Q: What does r2SCAN molecular dynamics give for the recoil ejection of HfF from the surface of amorphous HfO2 with 2 F substituted for each O at 2.5 per nm², from the bare surface (HfF (bridging ligands included) given a 17.96 eV kick normal to and out of the surface, 3 Hf-O, 3 Hf-F and 1 F-Hf bonds to the surface, Hf lying 2.83 Å below the top atom, 1.19 nm² lateral cell, 0 K, one MD run) (remark: may be off, as the trajectory didn't conserve energy well; a learned potential made the glass)?
A: The ΔE_pot(t = 14.07 fs) is 2.65 eV, the ΔE_pot(t = 26.33 fs) is 5.22 eV, the ΔE_pot(t = 42.69 fs) is 7.43 eV, the ΔE_pot(t = 63.1 fs) is 8.88 eV, the ΔE_pot(t = 87.46 fs) is 9.60 eV and the ΔE_pot(t = 115.94 fs) is 11.65 eV.

Q: What does r2SCAN+rVV10 with HSE06 band edges give for the Cr interstitial (Cr(i)) in Al2SbAs (#115) (ordered alloy) (remark: a lower state may be missing)?
A: The ZPL position for electron capture by a center of charge +2 is 0.98 eV, the Franck–Condon shift for electron capture at charge +2 is 0.10 eV and the emission FWHM at 300 K for electron capture in charge state +2 is 0.17 eV.

Task: estimate the PBEsol on r2SCAN+rVV10 geometries result for a polar o-phase (Pca21) ZrO2 (011) film with 8 layers of metal ions and vacuum on both sides (c as polar axis, both surfaces F-substituted, each with 1 × (2 F for one O) per 38 Å², P+ and P− faces as cut) (remark: not checked against measurements; the film left that phase as it relaxed, and what it became depends on the search; the bare film is only metastable).
Answer: ΔE per O → 2 F exchange vs. the bare slab (HF in, H2O out, negative if favorable) -2.838 eV

Task: estimate the PBEsol result for a cluster of 6 Mn atoms on a WS2 monolayer (minimum-energy configuration found, non-reacted with the surface) (remark: the same calculation in r2SCAN+rVV10 missed its lab check).
Answer: energy gain per atom on clustering of isolated adatoms (positive if clustering is favourable) 1.22 eV and reaction energy for cluster(N) → cluster(N−1) + isolated adatom, all adsorbed 1.95 eV

Task: estimate the ωB97X-D3(BJ) result for gaseous Te(tBu)Cl⁻ (doublet, anion of: (tert-butyl)chlorotellurium).
Answer: centre-to-ligand Te–C distance 2.166 angstrom, d(Te–Cl) 2.925 angstrom and angle between the Te–C and Te–Cl bonds 87 degrees

Task: estimate the G0W0@ωB97X-D3(BJ)//ωB97X-D3(BJ) result for gaseous BaF2 (name: barium difluoride) (remark: not checked against measurements).
Answer: E_B of occupied level 2 (numbered from the HOMO, degenerate levels grouped) 11.7 eV, E_B of occupied level 3 (numbered from the HOMO, degenerate levels grouped) 12.1 eV and E_B of occupied level 4 (numbered from the HOMO, degenerate levels grouped) 32.1 eV

Task: estimate the HSE06 result for an O vacancy with added H near the interface of SiO2 on the polar faces of GaN (interface 1 between GaN (Ga face, (0001)) and amorphous SiO2, 5.8 Å into the SiO2) (remark: one site in one model; one charge is only metastable; this method missed its lab check).
Answer: E(+1/0) − E_V, with E_V of GaN 3.55 eV

Task: estimate the TASK on r2SCAN+rVV10 geometries result for a shorted MIM capacitor with a wurtzite Al0.67Sc0.33N(0001) dielectric and Pt(111) electrodes (8-cation-plane film, zigzag-chain ordered alloy, fcc Pt electrodes strained in-plane to match the film, sharp interfaces, single domain, Mo monolayer in place of the interfacial Pt plane of the top electrode, P directed away from the top interface) (remark: not checked against measurements; an electrode reconstructed).
Answer: ΔΦ_B,n,top relative to the unmodified interface -1.26 eV

Task: estimate the r2SCAN+rVV10 result for a single Co adatom on monolayer h-BN under 3% of biaxial tension (remark: this method missed its lab check on barriers).
Answer: adatom migration barrier for hopping in the most favorable direction 0.152 eV

Task: estimate the rev-vdW-DF2 result for adsorbed Al(CH3CH(CH2)CH3)3 on the aluminum-terminated (100) surface of RuAl.
Answer: d_min(H–Al), adsorbate H to surface Al 2.01 angstrom

Task: estimate the r²SCAN result for MgZnO2 (Pmc21) with Al on 6.25% of the Zn sites (1.3×10²¹ cm⁻³) (ordered alloy, periodic array of neutral dopants, at the undoped r2SCAN lattice, no spin-orbit coupling) (remark: not checked against measurements).
Answer: E_F − E_C (undoped host with the same number of electrons in jellium) 1.101 eV

Task: estimate the RPBE on r2SCAN geometries result for dissolved Ca in TaC (Fm-3m) (rich limits set by the pure elements or spontaneous vacancies, ignoring other compounds) (remark: the same calculation in r2SCAN missed its lab check; this route is in doubt).
Answer: equilibrium E_a for Ta-vacancy-assisted diffusion from the ground-state site, Ta-rich 7.86 eV and Q (V_Ta mechanism, equilibrium, C-rich, from the most stable site) 7.44 eV